Q: What does r²SCAN give for monoclinic Zr4Co3Ge in Pm, no. 6?
A: The formation energy is -0.4 eV atom⁻¹.